DFT results

Q: What does DD-r2SCANH give for RbGaBr6 (space group P1, triclinic)?
A: The theoretical electronic band gap is 5.01 eV.

Q: What does r2SCAN+SOC give for GaInNAs (space group Pmn21)?
A: The cell volume per atom is 18.7 Å3/atom.